Simulation summary

Calculations on MgSnTe2 (P3m1) with r²SCAN+rVV10 yield an average on-site IFC (Mg) of 74 N/m, an average on-site IFC (Sn) of 59 N/m and an average on-site IFC (Te) of 76 N/m.